First-principles data

1. a-In–Ga–Zn–O with cation ratio In:Ga:Zn = 2:3:1, O atom (bonded to 1 In, 1 Ga and 1 Zn; 3.39 Å from the defect) at interstitial H (charge -1; as a hydroxyl; nearest metals Ga at 2.5 Å, Ga at 2.7 Å, In at 2.8 Å, In at 3.0 Å and Ga at 3.2 Å): r²SCAN (remark: not checked against measurements; a learned potential made the glass; it may ionize in a larger cell; metals trap two of the electrons, and in HSE06 such forms are almost never as stable as charge +1; without the cell's charged background, about 0.2 eV higher per unit of positive charge; with the core hole its sign may differ) initial-state O 1s core-level binding energy shift relative to the O average in the defect-free film -0.07 eV, initial-state O 1s core-level binding energy shift relative to the same atom in the defect-free structure 0.16 eV
2. amorphous In-Zn-O with In:Zn = 2:1, O atom (bonded to 4 In; 3.84 Å from the defect) at an O vacancy (charge 0; the missing O was bonded to 2 In and 2 Zn; nearest metals In at 1.7 Å, Zn at 2.2 Å, In at 2.4 Å, Zn at 2.6 Å and Zn at 3.3 Å): r²SCAN (remark: not checked against measurements; a learned potential made the glass; with the core hole its sign may differ) initial-state O 1s core-level binding energy shift relative to the O average in the defect-free film 0.37 eV, initial-state O 1s core-level binding energy shift relative to the same atom in the defect-free structure 0.01 eV
3. a-In–Ga–Zn–O with cation ratio In:Ga:Zn = 4:2:3, O atom (bonded to 4 In; 3.04 Å from the defect) at an O vacancy holding one H (charge -1; as H on metal; the missing O was bonded to 1 In, 1 Ga and 1 Zn; nearest metals Ga at 1.4 Å, In at 1.8 Å, Zn at 2.2 Å, In at 3.2 Å and Zn at 3.3 Å): r²SCAN (remark: not checked against measurements; a learned potential made the glass; it may ionize in a larger cell; metals trap two of the electrons, and in HSE06 such forms are almost never as stable as charge +1; without the cell's charged background, about 0.2 eV higher per unit of positive charge; with the core hole its sign may differ) initial-state O 1s core-level binding energy shift relative to the O average in the defect-free film -0.53 eV, initial-state O 1s core-level binding energy shift relative to the same atom in the defect-free structure 0.03 eV
4. a-In–Ga–Zn–O with cation ratio In:Ga:Zn = 5:1:3, O atom (neighbours Zn at 1.96 Å (which has 4 O), In at 2.04 Å (5 O), In at 2.15 Å (5 O), In at 2.41 Å (6 O)), quenched sample no. 4, free of defects: r²SCAN (remark: not checked against measurements; a learned potential made the glass) initial-state O 1s core-level binding energy shift relative to the O average in the defect-free film 0.09 eV
5. am-InGaZnO4, O atom (bonded to 2 In and 1 Ga; 3.57 Å from the defect) at an O vacancy (charge 0; the missing O was bonded to 2 In and 1 Ga; nearest metals Ga at 1.7 Å, In at 1.9 Å, In at 2.7 Å, In at 3.5 Å and In at 3.6 Å): r²SCAN (remark: not checked against measurements; a learned potential made the glass; with the core hole its sign may differ) initial-state O 1s core-level binding energy shift relative to the O average in the defect-free film 0.03 eV, initial-state O 1s core-level binding energy shift relative to the same atom in the defect-free structure 0.04 eV
6. amorphous In-Ga-Zn oxide (In:Ga:Zn = 3:1:1), O atom (bonded to 1 In, 1 Ga and 1 Zn; 2.19 Å from the defect) at interstitial H (charge -1; as H on metal; nearest metals Zn at 1.7 Å, In at 1.9 Å, Zn at 2.5 Å, Ga at 3.0 Å and In at 3.1 Å): r²SCAN (remark: not checked against measurements; a learned potential made the glass; usually not the lowest form at this charge; without the cell's charged background, about 0.2 eV higher per unit of positive charge; with the core hole its sign may differ) initial-state O 1s core-level binding energy shift relative to the O average in the defect-free film -0.27 eV, initial-state O 1s core-level binding energy shift relative to the same atom in the defect-free structure -0.65 eV
7. amorphous In-Ga-O with In:Ga = 2:1, O atom (bonded to 3 In and 1 Ga; 2.69 Å from the defect) at an O vacancy (charge 0; the missing O was bonded to 4 In; nearest metals In at 1.9 Å, In at 2.1 Å, In at 2.2 Å, In at 2.6 Å and In at 3.6 Å): r²SCAN (remark: not checked against measurements; a learned potential made the glass; it may ionize in a larger cell; with the core hole its sign may differ) initial-state O 1s core-level binding energy shift relative to the O average in the defect-free film 0.02 eV, initial-state O 1s core-level binding energy shift relative to the same atom in the defect-free structure 0.21 eV
8. amorphous In-Ga-O with In:Ga = 1:2, O atom (bonded to 3 Ga; to 1 In and 2 Ga without the defect; 2.08 Å from the defect) at an O vacancy (charge +2; the missing O was bonded to 4 Ga; nearest metals Ga at 2.1 Å, Ga at 2.1 Å, Ga at 2.1 Å, Ga at 2.2 Å and Ga at 3.3 Å): r²SCAN (remark: not checked against measurements; a learned potential made the glass; without the cell's charged background, about 0.2 eV higher per unit of positive charge; with the core hole its sign may differ) initial-state O 1s core-level binding energy shift relative to the O average in the defect-free film 0.51 eV, initial-state O 1s core-level binding energy shift relative to the same atom in the defect-free structure 0.47 eV
9. a-In–Ga–Zn–O with cation ratio In:Ga:Zn = 1:1:2, O atom (bonded to 2 In, 1 Ga and 1 Zn; 2.88 Å from the defect) at interstitial H (charge -1; as a hydroxyl; nearest metals Zn at 2.3 Å, Zn at 2.3 Å, Ga at 2.5 Å, Ga at 2.8 Å and In at 3.0 Å): r²SCAN (remark: not checked against measurements; a learned potential made the glass; metals trap two of the electrons, and in HSE06 such forms are almost never as stable as charge +1; without the cell's charged background, about 0.2 eV higher per unit of positive charge; with the core hole its sign may differ) initial-state O 1s core-level binding energy shift relative to the O average in the defect-free film 0.00 eV, initial-state O 1s core-level binding energy shift relative to the same atom in the defect-free structure -0.54 eV
10. amorphous Ga-Zn-O with Ga:Zn = 1:5, O atom (neighbours Ga at 1.92 Å (which has 5 O), Zn at 1.95 Å (4 O), Zn at 2.02 Å (4 O), Zn at 2.15 Å (5 O)), quenched sample no. 1, free of defects: r²SCAN (remark: not checked against measurements; a learned potential made the glass) initial-state O 1s core-level binding energy shift relative to the O average in the defect-free film 0.26 eV
11. a-In–Ga–Zn–O with cation ratio In:Ga:Zn = 10:1:1, O atom (bonded to 3 In; 2.32 Å from the defect) at interstitial H (charge -1; as a hydroxyl; nearest metals In at 2.6 Å, Ga at 2.6 Å, Ga at 2.8 Å, In at 2.8 Å and In at 3.1 Å): r²SCAN (remark: not checked against measurements; a learned potential made the glass; it may ionize in a larger cell; metals trap two of the electrons, and in HSE06 such forms are almost never as stable as charge +1; includes a lasting rearrangement of the glass; without the cell's charged background, about 0.2 eV higher per unit of positive charge; with the core hole its sign may differ) initial-state O 1s core-level binding energy shift relative to the O average in the defect-free film 0.10 eV, initial-state O 1s core-level binding energy shift relative to the same atom in the defect-free structure 0.13 eV
12. am-In2O3, O atom (bonded to 4 In; 3.62 Å from the defect) at interstitial H (charge +1; as a hydroxyl; nearest metals In at 2.6 Å, In at 2.6 Å, In at 2.8 Å, In at 2.8 Å and In at 3.5 Å): r²SCAN (remark: not checked against measurements; a learned potential made the glass; without the cell's charged background, about 0.2 eV higher per unit of positive charge; with the core hole its sign may differ) initial-state O 1s core-level binding energy shift relative to the O average in the defect-free film 0.29 eV, initial-state O 1s core-level binding energy shift relative to the same atom in the defect-free structure 0.07 eV